Computed values

Calculations on isolated Pt_ad on Cu(111) (biaxial tension, ε = 1.5%) with r2SCAN+rVV10 (remark: this method missed its lab check on metal adatoms) yield an E_ads (vs. isolated atom, negative = bound) of -4.757 eV.